Calculated properties

Within MACE-MPA-0+D3(BJ) (machine-learned potential), Hf2SiN4 (space group I-42d) (-1.2% biaxial strain in the (001) plane) is found to have a volume per atom of 11.9 A^3/atom.